Simulation summary

Within hybrid DFT (HSE06), Sr₁₆PdTi₁₅O₄₈ (Fm-3m, No. 225) is found to have a mean atomic volume of 11.8 Å^3/atom.

Na13Nb4O17 (P-1) was studied in DFT (r2SCAN), where its mean atomic volume equals 12.1 Å^3/atom.